First-principles data

HSE06 run on Si-I, complex of a S substitutional and a Sn substitutional, in its lowest form at each charge finished: V_rel (q = +1, EF = VBM) = 10.8 Å^3, relaxation volume in charge state +1 with the Fermi level at the conduction band minimum = 7.9 Å^3, slope of defect formation energy vs. (001) biaxial tensile strain, charge state +1, Fermi level at VBM = -83 meV/%, strain derivative of the defect formation energy for uniaxial stress along [110] (tensile strain positive), charge state +1, EF at the VBM, minimum over defect orientations = -47 meV/%, strain coefficient of the formation energy (tension positive) for uniaxial loading along [110] with free lateral relaxation, most positive over orientations, charge +1, Fermi level at EV = -31 meV/%
HSE06 run on monoclinic HfO2 (space group P21/c), Sc on Hf's site next to interstitial H, in its lowest form at each charge (remark: the pair may not be bound; not checked against measurements) finished: V_rel (q = -2, EF = VBM) = 4.4 Å^3, relaxation volume in charge state -2 with the Fermi level at the conduction band minimum = 4.3 Å^3, slope of defect formation energy vs. (001) biaxial tensile strain, charge state -2, Fermi level at VBM = -142 meV/%, strain coefficient of the formation energy for uniaxial stress along [100], tension positive, charge state q = -2, EF = VBM = -131 meV/%
HSE06 run on wurtzite GaN (space group P63mc), Be on Ga's site next to interstitial H, in its lowest form at each charge (remark: not checked against measurements) finished: defect relaxation volume for q = 0 = -1.8 Å^3, slope of the defect formation energy versus biaxial strain in the (001) plane (tensile positive) for charge state 0 = 139 meV/%, strain derivative of the defect formation energy under uniaxial tension along [100], charge state 0 = 47 meV/%
r2SCAN run on 3C-SiC (space group F-43m, cubic), Au replacing Si, in its lowest form at each charge (remark: the spin is unsure; not checked against measurements) finished: defect relaxation volume for q = 0 = 8.8 Å^3, slope of the defect formation energy versus biaxial strain in the (001) plane (tensile positive) for charge state 0 = -168 meV/%, strain derivative of the defect formation energy under uniaxial tension along [110], charge state 0 = -89 meV/%
HSE06 run on alpha-Al2O3, complex of Cl replacing O and F replacing O, in its lowest form at each charge (remark: the pair may not be bound; not checked against measurements) finished: V_rel (q = +2, EF = VBM) = 15.6 Å^3, relaxation volume in charge state +2 with the Fermi level at the conduction band minimum = 32.0 Å^3, slope of defect formation energy vs. (001) biaxial tensile strain, charge state +2, Fermi level at VBM = -134 meV/%, strain derivative of the defect formation energy for uniaxial stress along [100] (tensile strain positive), charge state +2, EF at the VBM, minimum over defect orientations = -91 meV/%, strain coefficient of the formation energy (tension positive) for uniaxial loading along [100] with free lateral relaxation, most positive over orientations, charge +2, Fermi level at EV = -24 meV/%
DD-r²SCAN run on zincblende GaAs, complex of an As antisite on the Ga site and C replacing As, in its lowest form at each charge finished: V_rel (q = +1, EF = VBM) = -23.6 Å^3, relaxation volume in charge state +1 with the Fermi level at the conduction band minimum = -5.3 Å^3, slope of defect formation energy vs. (001) biaxial tensile strain, charge state +1, Fermi level at VBM = 126 meV/%, strain derivative of the defect formation energy for uniaxial stress along [110] (tensile strain positive), charge state +1, EF at the VBM, minimum over defect orientations = 60 meV/%, strain coefficient of the formation energy (tension positive) for uniaxial loading along [110] with free lateral relaxation, most positive over orientations, charge +1, Fermi level at EV = 65 meV/%